First-principles data

When the Y-Rh-Sn compound YRhSn (P-62m, #189) (r2SCAN-optimized geometry) is calculated with HSE06 + Boltzmann transport with a constant mean free path (remark: the same calculation in r2SCAN missed its lab check; a component's sign depends on the scattering that is assumed; so anisotropic that a polycrystal's value can lie far from the mean), the ordinary low-field Hall coefficient RH for B ∥ a at 295 K (negative for electrons) is 1.07 ×10⁻¹⁰ m³/C, the ordinary Hall coefficient R0 in the low-field limit (T = 295 K, H ∥ c, negative for electrons) is 6.73 ×10⁻¹⁰ m³/C and the orientationally averaged weak-field ordinary Hall coefficient at 295 K is 2.95 ×10⁻¹⁰ m³/C.
When N on O's site in amorphous In-Ga-Zn oxide (In:Ga:Zn = 1:3:2) (at an O site originally bonded to Ga at 1.89 Å, Zn at 1.99 Å, Zn at 1.99 Å, Zn at 2.00 Å, Fermi level at the conduction band minimum, against ½N2 and ½O2) is calculated with HSE06 hybrid DFT (remark: a learned potential made the glass; not checked against measurements, and a related check on crystals missed; a single hole may be bound too weakly; one site in one model), the E^f (q = 0) is 5.08 eV.
When rock-salt GaN doped with 4.17 at.% Lu (cation basis) (zero external stress, random alloy modelled by one Ga46Lu2N48 SQS) is calculated with r2SCAN+rVV10, the CN_eff(Ga) is 5.9, the mean bond length of gallium atoms is 2.111 Å, the CN_eff(Lu) is 6.0, the mean bond length of lutetium atoms is 2.242 Å, the CN_eff(N) is 5.9 and the mean bond length of nitrogen atoms is 2.115 Å.
We ran CCSD(T)//ωB97X-D3(BJ) on electron-impact dissociative attachment of ScBr3 gas forming ScBr2 and Br⁻ (remark: not checked against measurements) and found that its thermochemical onset at 0 K is 1.42 eV.
We ran r2SCAN + Boltzmann transport with a constant relaxation time on the Y-Nb-Sn compound YNb6Sn6 (P6/mmm, #191) (r2SCAN-optimized geometry) (remark: this method missed its lab check on Hall coefficients for a constant mean free path) and found that its ordinary low-field Hall coefficient RH for B ∥ a at 295 K (negative for electrons) is -3.60 ×10⁻¹⁰ m³/C, its ordinary Hall coefficient R0 in the low-field limit (T = 295 K, H ∥ c, negative for electrons) is 8.29 ×10⁻¹⁰ m³/C and its orientationally averaged weak-field ordinary Hall coefficient at 295 K is 0.364 ×10⁻¹⁰ m³/C.
When gaseous Y(OMe)3⁺ (doublet, cation of: trimethoxoyttrium) is calculated with ωB97X-D3(BJ), the length of the shortest bond between central Y and ligand O is 1.963 Å, the largest Y–O separation between centre and ligand is 2.332 Å, the narrowest O–Y–O angle is 105 ° and the ∠(O–Y–O)_max is 118 °.
When a C atom (bonded to H, C and S, and to Ru of the surface) of intact adsorbed thiophene on Ru(0001)-(2×2) with 0.25 ML of O in hcp sites (adsorbed at an areal density of 0.99/nm²) is calculated with PBEsol ΔSCF on r2SCAN+rVV10 geometries (remark: its lab check passed, but had no case like this; partly dissociated, with a bond stretched by over 18%; a bond of the surface opens), the C 1s binding energy (referenced to the Fermi level, calibrated to one measured line) is 284.20 eV.
When the complex formed by a Mg vacancy defect and interstitial H in magnesia (+1 charge state, spin-1, near-Cs symmetry) is calculated with PBEsol on HSE06 geometries (remark: HSE06, which gave the structure, may spread the hole too far), the sum of H atomic spin populations is 0.00 electrons, the sum of Mg atomic spin populations is -0.03 electrons and the sum of O atomic spin populations is 2.03 electrons.
When gaseous Rh(hfac)(CO)2 (name: dicarbonyl(hexafluoroacetylacetonato)rhodium) is calculated with binary-encounter-Bethe (BEB) theory on Hartree-Fock orbitals with an ωB97M-V threshold (remark: not checked against measurements; Hartree-Fock's electronic state may differ from DFT's), the electron-impact ionisation rate coefficient for Maxwellian electrons at kT = 2 eV is 3e-16 m³/s, the electron-impact ionisation rate coefficient for Maxwellian electrons at kT = 3 eV is 2.4e-15 m³/s, the electron-impact ionisation rate coefficient for Maxwellian electrons at kT = 5 eV is 1.8e-14 m³/s and the electron-impact ionisation rate coefficient for Maxwellian electrons at kT = 10 eV is 1.1e-13 m³/s.
When HNMe2 adsorbed on fluorinated wurtzite ZnO(10-10), with 11.9 F per nm² (molecular adsorption, coverage 0.75 nm⁻²) is calculated with r2SCAN+rVV10 (remark: not checked against measurements; the surface is metastable, as it has a lower form; a bond of the surface opens), the adsorption energy (negative if bound) is -1.55 eV.
When an O atom (bonded to 1 In, 2 Ga and 1 Zn; to 1 In and 2 Ga without the defect; 3.86 Å from the defect) at interstitial H (charge -1; as H on metal; nearest metals Zn at 1.6 Å, Ga at 1.9 Å, Zn at 2.3 Å, Ga at 2.8 Å and Ga at 3.0 Å) in amorphous oxide with a metal composition of In:Ga:Zn = 2:3:1 is calculated with HSE06 on r2SCAN geometries (remark: such values missed their lab check; a learned potential made the glass; usually not the lowest form at this charge; the sign means little, as η is near 1), the C_Q (e²qQ/h) of ¹⁷O is 2.41 MHz.
We ran HSE06 on r2SCAN+rVV10 geometries on titanium-doped ZrO2 in the polar Pca2_1 phase, Ti on 6.25% of cation sites ((001) thin film, in-plane biaxial strain 0%, one Zr30Ti2O64 quasirandom supercell, homogeneous ferroelectric switching with the path passing through the tetragonal polymorph) (remark: not checked against measurements) and found that its polarization reversal barrier is 38.1 meV per formula unit.
We ran r2SCAN-D4//ωB97X-D3(BJ) on gaseous AlMe2F (name: fluorodimethylaluminium) (remark: this method's mean absolute error is over its lab check's limit) and found that its ionisation energy (vertical) is 9.88 eV.
When inverse perovskite Sc3AlC (r2SCAN-optimized geometry) is calculated with PBEsol + Boltzmann transport with a constant mean free path (remark: not checked against measurements; its Fermi surface is small, so slight doping could change this greatly), the Δρ⊥/ρ0 (orbital, averaged over three axes, Bλ = 100 T·nm) is 5.2 %, the Δρ⊥/ρ0 (orbital, averaged over three axes, Bλ = 1000 T·nm) is 160 %, the orbital Δρ/ρ (B ∥ I, three-axis average, Bℓ = 100 T nm) is 0.97 % and the orbital Δρ/ρ (B ∥ I, three-axis average, Bℓ = 1000 T nm) is 8.6 %.
When HiPr-amd adsorbed on Ni-terminated δ-Ni2Si(100) (axes b < a < c) (HiPr-amd: N,N'-diisopropylacetamidine) is calculated with detailed balance with unit sticking on r2SCAN+rVV10//rev-vdW-DF2 (remark: the same calculation in rev-vdW-DF2 missed its lab check on binding energies), the log10(kd/s⁻¹) for desorption at 200 °C is -3.5, the log10(kd/s⁻¹) for desorption at 300 °C is 0.6 and the log10(kd/s⁻¹) for desorption at 400 °C is 3.4.
We ran HSE06-D3(BJ)//r2SCAN+rVV10 on the reaction APTES → C9H22NO3Si* + H* (by N-H scission, opening one of the surface's Si-O bonds; APTES = (3-aminopropyl)triethoxysilane) on amorphous SiO2 with 4.1 OH/nm² (in-plane cell area 1.45 nm²) (remark: r2SCAN+rVV10 missed its lab check on barriers; a lower path may exist; one patch of a glass that a learned potential made; the slab has a lower form) and found that its activation energy Ea referenced to the adsorbed state is 1.21 eV and its energy of the transition state with respect to the separated reactants is -0.61 eV.
When dissociation of adsorbed H2O2 into 2 adsorbed OH on Mo(110) is calculated with r2SCAN+rVV10//rev-vdW-DF2 (remark: the same calculation in rev-vdW-DF2 missed its lab check; no saddle, as the path falls straight to the products; a reactant or product has no intact minimum), the maximum energy along the proposed reaction path, relative to the gas-phase reactant is -2.03 eV.
When the gas-phase dissociative ionization e⁻ + P(OMe)3 → P(OMe)2⁺ + OCH3 + 2 e⁻ is calculated with CCSD(T)//ωB97X-D3(BJ) (remark: not checked against measurements), the thermochemical onset at 0 K is 10.45 eV.
When Si interstitial impurity inside a free-standing trigonal-prismatic (2H) MoTe2 monolayer is calculated with dielectric-dependent range-separated hybrid r2SCAN (remark: the defect holds the carrier little better than the perfect sheet does; a charge is only barely stable; such values missed their lab check), the acceptor level (1−/0) above Ev is 1.78 eV, the acceptor level (1−/0) below Ec is 0.13 eV and the Fermi-level position of the 0/-1 charge-state transition, with the vacuum level as zero is -3.62 eV.
We ran a collision-limit estimate on ωB97M-V//PBE0-D3(BJ) with Lindemann falloff on the gas-phase reaction SiCl(CH3)3 → SiCl(CH3)2 + CH3 (remark: not checked against measurements) and found that its log10 of the upper-bound rate coefficient in s⁻¹ (300 °C, 100 Pa N2 buffer gas) is -17.2.
We ran scalar-relativistic Hartree-Fock on the isolated neutral Co–Ni diatomic system (lowest state found, referenced to the free atoms) (remark: not checked against measurements) and found that its interatomic potential at 2 Å is 2.776 eV.
We ran scalar-relativistic r2SCAN on the isolated neutral Li–Ru diatomic system (lowest state found, referenced to the free atoms) (remark: not checked against measurements) and found that its interatomic potential at 0.8 Å is 61.21 eV, its interatomic potential at 0.9 Å is 37.35 eV, its interatomic potential at 1 Å is 22.69 eV, its interatomic potential at 1.1 Å is 13.80 eV, its interatomic potential at 1.2 Å is 8.497 eV and its interatomic potential at 1.3 Å is 5.363 eV.
When Er on Sn's site in alpha-SnO (P4/nmm) is calculated with HSE06 hybrid DFT, the minimum Er–O interatomic distance in charge state +1 is 2.20 Å and the Er off-site displacement, q = +1 is 0.06 Å.
When Cr3Si-type Mo3Al is calculated with PBEsol + Boltzmann transport (remark: the same calculation in r2SCAN missed its lab check), the EMFP at 295 K (ρλ product / phonon-limited resistivity) is 7.69 nm and the current-weighted electron mean free path at 295 K is 8.20 nm.
We ran DFT (PBEsol) on a-Ir65Al35 (generated by melt quenching) (remark: a learned potential made the glass) and found that its Al–Al distance of closest approach is 2.54 Å, its separation of the closest Al–Ir pair is 2.37 Å and its Ir–Ir distance of closest approach is 2.50 Å.
We ran optB88-vdW//r2SCAN+rVV10 on the reaction Mo(NtBu)2(NMe2)2 → Mo(NtBu)2(NMe2)* + NMe2* (Mo(NtBu)2(NMe2)2 = bis(tert-butylimido)bis(dimethylamido)molybdenum) at a full inhibitor layer of trimethoxy(propyl)silane (bound by Si(nPr)(OMe)3 → SiC5H13O2* + CH3O*; 1.7 per nm²), less one molecule per cell, on clean (100)-oriented TiN surface (in-plane cell area 1.78 nm²) (remark: not checked against measurements) and found that its ΔEr for forming the adsorbed products from the non-interacting reactants is -1.55 eV.
When atomic oxygen incorporated interstitially just below the Si-terminated (10-12) facet of TaSi2 (4.9 O/nm² adlayer (5 per cell), weakest-bound atom placed in its most stable position at most 2.15 Å beneath the surface, all others adsorbed) is calculated with BEEF-vdW on rescaled rev-vdW-DF2 geometries (remark: the same calculation in rev-vdW-DF2 missed its lab check on pure metals), the ΔE relative to on-surface O is 1.01 eV.
When Si3H8 adsorbed on amorphous Al2O3 with 7.2 OH/nm² (supercell area 1.11 nm², p_gas = 10 Pa) is calculated with transition-state theory on HSE06-D3(BJ)//r2SCAN+rVV10 (remark: not checked against measurements; includes a surface proton's move; one patch of a glass that a learned potential made; the slab has a lower form), the base-10 logarithm of the equilibrium fractional coverage of the intact adsorbate at 250 °C, without reactions is -4.3.
We ran ωB97X-D3(BJ) on gaseous Ge(OH)(Me-amd) (name: (N,N'-dimethylacetamidinato)(hydroxo)germanium) and found that its zero-point energy is 3.959 eV.
We ran HSE06 hybrid DFT on the complex formed by a C self-interstitial and interstitial H in 4H-carborundum (P6_3mc, #186) (4H polytype, charge 0, spin 1/2, about Cs symmetry, nucleus: Si with 4 C at 1.77 to 1.89 Å, 1.77 Å from the atom with the most spin) (remark: the isotropic part lacks core polarization) and found that its weakest principal silicon-29 hyperfine coupling is 30.4 MHz, its ²⁹Si principal hyperfine coupling constant (intermediate in magnitude) is 30.7 MHz and its ²⁹Si HF tensor principal value Aii (largest in magnitude) is 33.0 MHz.
When gaseous Zr(tBu)Cl3 (name: (tert-butyl)trichlorozirconium) is calculated with ωB97M-V//ωB97X-D3(BJ), the C 2p character of the vertically ionized orbital is 52 %, the Zr 4d character of the vertically ionized orbital is 20 %, the H 1s character of the vertically ionized orbital is 16 %, the Cl 3p character of the vertically ionized orbital is 4 % and the root-mean-square orbital radius r_rms of the electron removed by vertical ionization is 1.8 Å.
We ran r2SCAN on r2SCAN+rVV10 geometries on Yb in place of Ga at the 180° domain wall on (10-10) in wurtzite GaN (the zigzag inversion boundary IDB*, charge 0, one defect per 99 Å² of wall, wall moving held flat) (remark: not checked against measurements) and found that its energy barrier for the domain wall to step through the defect in the easier direction is 3.353 eV, its ΔE‡ of the domain-wall step through the defect, harder direction is 3.515 eV, its overall energy barrier for the domain wall to pass the defect, easier direction is 3.519 eV, its Ea for domain-wall motion past the defect (overall, hard direction) is 3.537 eV and its barrier to domain-wall motion in the defect-free reference, same wall area is 3.418 eV.